Calculated properties

LAK on r2SCAN geometries run on underdense amorphous InGaZnO4 of density 5.53 g/cm³, interstitial H (charge 0; as H on metal; nearest metals Zn at 1.7 Å, Zn at 1.8 Å, Ga at 2.6 Å, Ga at 3.3 Å and Zn at 3.3 Å) (remark: not checked against measurements; a learned potential made the glass; this form is never the stable one in HSE06) finished: standard deviation of the complete electron paramagnetic resonance line shape from hyperfine coupling to indium, gallium and hydrogen nuclei = 13.9 mT, rms width of the whole ESR spectrum from In, Ga and H hyperfine coupling with the dominant nucleus omitted = 9.0 mT, effective fraction of the ~170-atom cell over which the spin is delocalised (participation ratio) = 0.034
r2SCAN run on amorphous multicomponent oxide with In, Ga and Zn cations in a mole ratio of 1:3:6, O vacancy holding one H (charge 0; as H on metal; the missing O was bonded to 1 Ga and 3 Zn; nearest metals Ga at 1.8 Å, Zn at 2.0 Å, Zn at 2.0 Å, Zn at 2.6 Å and In at 3.3 Å) (remark: not checked against measurements; a learned potential made the glass; this form is never the stable one in HSE06) finished: standard deviation of the complete electron paramagnetic resonance line shape from hyperfine coupling to indium, gallium and hydrogen nuclei = 85.3 mT, rms width of the whole ESR spectrum from In, Ga and H hyperfine coupling with the dominant nucleus omitted = 6.2 mT, effective fraction of the ~150-atom cell over which the spin is delocalised (participation ratio) = 0.045
HSE06 on r2SCAN geometries run on amorphous In-Ga mixed oxide with a molar In-to-Ga ratio of 1:5, O vacancy (charge +1; the missing O was bonded to 1 In and 2 Ga; nearest metals Ga at 1.7 Å, In at 1.9 Å, Ga at 2.3 Å, Ga at 3.2 Å and Ga at 3.4 Å) (remark: not checked against measurements; a learned potential made the glass; this form is never the stable one in HSE06) finished: standard deviation of the complete electron paramagnetic resonance line shape from hyperfine coupling to indium, gallium and hydrogen nuclei = 136.9 mT, rms width of the whole ESR spectrum from In, Ga and H hyperfine coupling with the dominant nucleus omitted = 57.8 mT, effective fraction of the ~180-atom cell over which the spin is delocalised (participation ratio) = 0.040
r2SCAN run on amorphous Ga-Zn mixed oxide with a molar Ga-to-Zn ratio of 5:1, O vacancy holding one H (charge 0; as H on metal; the missing O was bonded to 2 Ga and 1 Zn; nearest metals Ga at 1.9 Å, Ga at 2.0 Å, Zn at 2.3 Å, Ga at 3.2 Å and Ga at 3.3 Å) (remark: not checked against measurements; a learned potential made the glass; it may ionize in a larger cell; this form is never the stable one in HSE06) finished: standard deviation of the complete electron paramagnetic resonance line shape from hyperfine coupling to indium, gallium and hydrogen nuclei = 191.3 mT, rms width of the whole ESR spectrum from In, Ga and H hyperfine coupling with the dominant nucleus omitted = 3.2 mT, effective fraction of the ~170-atom cell over which the spin is delocalised (participation ratio) = 0.018
HSE06 on r2SCAN geometries run on amorphous In-Ga-Zn oxide (In:Ga:Zn = 1:2:1), interstitial H (charge 0; as unbonded H; nearest metals Zn at 2.3 Å, Ga at 2.5 Å, Zn at 2.7 Å, Ga at 2.7 Å and In at 2.7 Å) (remark: not checked against measurements; a learned potential made the glass; this form is never the stable one in HSE06) finished: standard deviation of the complete electron paramagnetic resonance line shape from hyperfine coupling to indium, gallium and hydrogen nuclei = 27.2 mT, rms width of the whole ESR spectrum from In, Ga and H hyperfine coupling with the dominant nucleus omitted = 15.2 mT, effective fraction of the ~170-atom cell over which the spin is delocalised (participation ratio) = 0.018
LAK on r2SCAN geometries run on amorphous In-Ga mixed oxide with a molar In-to-Ga ratio of 1:1, O vacancy (charge +1; the missing O was bonded to 1 In and 2 Ga; nearest metals Ga at 1.8 Å, Ga at 1.9 Å, In at 2.3 Å, In at 3.5 Å and Ga at 3.6 Å) (remark: not checked against measurements; a learned potential made the glass; this form is never the stable one in HSE06) finished: standard deviation of the complete electron paramagnetic resonance line shape from hyperfine coupling to indium, gallium and hydrogen nuclei = 48.1 mT, rms width of the whole ESR spectrum from In, Ga and H hyperfine coupling with the dominant nucleus omitted = 21.2 mT, effective fraction of the ~180-atom cell over which the spin is delocalised (participation ratio) = 0.052
LAK on r2SCAN geometries run on amorphous In-Ga-Zn oxide (In:Ga:Zn = 2:1:2), O vacancy (charge +1; the missing O was bonded to 2 In, 1 Ga and 1 Zn; nearest metals Ga at 1.8 Å, Zn at 1.9 Å, In at 2.7 Å, In at 2.7 Å and Zn at 3.3 Å) (remark: not checked against measurements; a learned potential made the glass; this form is never the stable one in HSE06) finished: standard deviation of the complete electron paramagnetic resonance line shape from hyperfine coupling to indium, gallium and hydrogen nuclei = 37.8 mT, rms width of the whole ESR spectrum from In, Ga and H hyperfine coupling with the dominant nucleus omitted = 8.6 mT, effective fraction of the ~160-atom cell over which the spin is delocalised (participation ratio) = 0.058
HSE06 on r2SCAN geometries run on amorphous In-Ga-Zn oxide (In:Ga:Zn = 1:3:2), O vacancy (charge +1; the missing O was bonded to 2 Ga and 1 Zn; nearest metals Ga at 1.9 Å, Zn at 2.0 Å, Ga at 2.2 Å, Ga at 3.7 Å and Zn at 3.9 Å) (remark: not checked against measurements; a learned potential made the glass; this form is never the stable one in HSE06) finished: standard deviation of the complete electron paramagnetic resonance line shape from hyperfine coupling to indium, gallium and hydrogen nuclei = 35.7 mT, rms width of the whole ESR spectrum from In, Ga and H hyperfine coupling with the dominant nucleus omitted = 5.6 mT, effective fraction of the ~170-atom cell over which the spin is delocalised (participation ratio) = 0.051
HSE06 on r2SCAN geometries run on amorphous multicomponent oxide with In, Ga and Zn cations in a mole ratio of 1:1:4, O vacancy (charge +1; the missing O was bonded to 4 Zn; nearest metals Zn at 1.9 Å, Zn at 1.9 Å, Zn at 2.7 Å, Zn at 2.7 Å and Zn at 3.4 Å) (remark: not checked against measurements; a learned potential made the glass; it may ionize in a larger cell; this form is never the stable one in HSE06) finished: standard deviation of the complete electron paramagnetic resonance line shape from hyperfine coupling to indium, gallium and hydrogen nuclei = 13.0 mT, rms width of the whole ESR spectrum from In, Ga and H hyperfine coupling with the dominant nucleus omitted = 9.3 mT, effective fraction of the ~160-atom cell over which the spin is delocalised (participation ratio) = 0.048
r2SCAN run on amorphous multicomponent oxide with In, Ga and Zn cations in a mole ratio of 1:1:2, O vacancy holding one H (charge 0; as H on metal; the missing O was bonded to 1 In and 3 Zn; nearest metals Zn at 1.7 Å, In at 1.9 Å, Zn at 2.1 Å, Zn at 2.6 Å and Zn at 3.5 Å) (remark: not checked against measurements; a learned potential made the glass; it may ionize in a larger cell; this form is never the stable one in HSE06) finished: standard deviation of the complete electron paramagnetic resonance line shape from hyperfine coupling to indium, gallium and hydrogen nuclei = 591.4 mT, rms width of the whole ESR spectrum from In, Ga and H hyperfine coupling with the dominant nucleus omitted = 25.3 mT, effective fraction of the ~160-atom cell over which the spin is delocalised (participation ratio) = 0.041
LAK on r2SCAN geometries run on amorphous Ga-Zn mixed oxide with a molar Ga-to-Zn ratio of 1:1, O vacancy (charge +1; the missing O was bonded to 1 Ga and 3 Zn; nearest metals Zn at 1.9 Å, Zn at 2.0 Å, Zn at 2.1 Å, Ga at 2.1 Å and Ga at 3.2 Å) (remark: not checked against measurements; a learned potential made the glass; this form is never the stable one in HSE06) finished: standard deviation of the complete electron paramagnetic resonance line shape from hyperfine coupling to indium, gallium and hydrogen nuclei = 2.9 mT, rms width of the whole ESR spectrum from In, Ga and H hyperfine coupling with the dominant nucleus omitted = 2.5 mT, effective fraction of the ~160-atom cell over which the spin is delocalised (participation ratio) = 0.065
HSE06 on r2SCAN geometries run on amorphous In-Zn oxide (In:Zn = 1:3), O vacancy (charge +1; the missing O was bonded to 1 In and 3 Zn; nearest metals Zn at 2.0 Å, Zn at 2.2 Å, In at 2.4 Å, Zn at 2.8 Å and Zn at 3.4 Å) (remark: not checked against measurements; a learned potential made the glass; it may ionize in a larger cell; this form is never the stable one in HSE06) finished: standard deviation of the complete electron paramagnetic resonance line shape from hyperfine coupling to indium, gallium and hydrogen nuclei = 18.7 mT, rms width of the whole ESR spectrum from In, Ga and H hyperfine coupling with the dominant nucleus omitted = 13.8 mT, effective fraction of the ~150-atom cell over which the spin is delocalised (participation ratio) = 0.068